Calculated properties

Q: What does r²SCAN give for Ca2MgAg (Amm2)?
A: The absorption cross section per unit volume of a small sphere in water from 400 to 700 nm is 60 μm²/μm³ and the absorption cross section per unit volume of a small sphere in water from 700 to 1350 nm is 3.7 μm²/μm³.

Q: What does r²SCAN give for Mg3Zr2In3 (Pmmm)?
A: The absorption cross section per unit volume of a small sphere in water from 400 to 700 nm is 15 μm²/μm³ and the absorption cross section per unit volume of a small sphere in water from 700 to 1350 nm is 5.1 μm²/μm³.

Q: What does r²SCAN give for LaYCu2 (Amm2)?
A: The absorption cross section per unit volume of a small sphere in water from 400 to 700 nm is 26 μm²/μm³ and the absorption cross section per unit volume of a small sphere in water from 700 to 1350 nm is 5.3 μm²/μm³.

Task: estimate the r²SCAN result for Ni7InGe2 (I4/mmm).
Answer: absorption cross section per unit volume of a small sphere in water from 400 to 700 nm 21 μm²/μm³ and absorption cross section per unit volume of a small sphere in water from 700 to 1350 nm 4.5 μm²/μm³

Task: estimate the r²SCAN result for Ca2Sc4As3O2 (I4/mmm).
Answer: absorption cross section per unit volume of a small sphere in water from 400 to 700 nm 9.7 μm²/μm³ and absorption cross section per unit volume of a small sphere in water from 700 to 1350 nm 12 μm²/μm³

Q: What does r²SCAN give for MoIrGa (I4mm)?
A: The absorption cross section per unit volume of a small sphere in water from 400 to 700 nm is 7.8 μm²/μm³ and the absorption cross section per unit volume of a small sphere in water from 700 to 1350 nm is 3.4 μm²/μm³.

Task: estimate the r²SCAN result for LaMgSi (Pnma).
Answer: absorption cross section per unit volume of a small sphere in water from 400 to 700 nm 13 μm²/μm³ and absorption cross section per unit volume of a small sphere in water from 700 to 1350 nm 4.6 μm²/μm³

Q: What does r²SCAN give for La2PdAgZn4 (Amm2)?
A: The absorption cross section per unit volume of a small sphere in water from 400 to 700 nm is 19 μm²/μm³ and the absorption cross section per unit volume of a small sphere in water from 700 to 1350 nm is 5.5 μm²/μm³.

Task: estimate the r²SCAN result for ZrFeZn (Imma).
Answer: absorption cross section per unit volume of a small sphere in water from 400 to 700 nm 16 μm²/μm³ and absorption cross section per unit volume of a small sphere in water from 700 to 1350 nm 5.1 μm²/μm³

Q: What does r²SCAN give for Sr2Rh4GeAs3 (P-4m2)?
A: The absorption cross section per unit volume of a small sphere in water from 400 to 700 nm is 27 μm²/μm³ and the absorption cross section per unit volume of a small sphere in water from 700 to 1350 nm is 6.1 μm²/μm³.

Q: What does r²SCAN give for ZnGa8Al2 (P4/mmm)?
A: The absorption cross section per unit volume of a small sphere in water from 400 to 700 nm is 2.0 μm²/μm³ and the absorption cross section per unit volume of a small sphere in water from 700 to 1350 nm is 0.55 μm²/μm³.

Q: What does r²SCAN give for TaNb2Ru (P4/mmm)?
A: The absorption cross section per unit volume of a small sphere in water from 400 to 700 nm is 10 μm²/μm³ and the absorption cross section per unit volume of a small sphere in water from 700 to 1350 nm is 2.9 μm²/μm³.